First-principles data

DFT (r2SCAN) predicts that Ba2 Nb1 O5 S1 Ti1 (No. 99) (wavelength: 633, thickness: 10) has a lowest principal plasma energy of 0.09 eV, a transparency bandwidth above the lowest plasmon energy of 1.94 eV, a reflectivity R(λ = 633 nm) of 11 %, a LSPR quality factor −ε′/ε″ (λ = 633 nm) of 0.00, a L* colour parameter of 43 and an a* (+ red, − green) of 0.00.
r²SCAN+rVV10 predicts that Ca1 O6 Sr1 Ti2 (No. 31) (spin-restricted) has an E_form of -3.51 eV/atom.
r²SCAN, for the best-conducting or the mean polarisation predicts that Sc2SnC MAX phase has an interband onset energy (interband ε₂ = 1, best-conducting or average polarisation) of 0.56 eV and a lowest plasmon energy for the most conductive or the average polarisation of 13.93 eV.
Measurements on KFeF3 (perovskite, Pm-3m) find an ordered moment of 4.4 μB (for Fe, neutron diffraction). r²SCAN+U gives potassium iron trifluoride (KFeF3) (No. 72) a maximum local moment m_max of 3.42 Bohr magnetons, a magnetization of 0.00 T and a ferromagnetic stabilization energy relative to the lowest competing magnetic order of -36 meV per magnetic atom.
DFT (r2SCAN) gives CsBrClF (P4mm) a total magnetic moment per atom of 0.00 Bohr magnetons per atom.
rev-vdW-DF2 predicts that LiMgN (F-43m) has an E_form of -0.77 eV/atom.
hybrid DFT (HSE06) predicts that K3BP2 (C2/c) has a calculated E_g^dir of 2.59 eV.
DFT (r2SCAN) predicts that Ge3 O8 Sn2 (No. 166) has a total magnetic moment per atom of 0.00 Bohr magnetons per atom.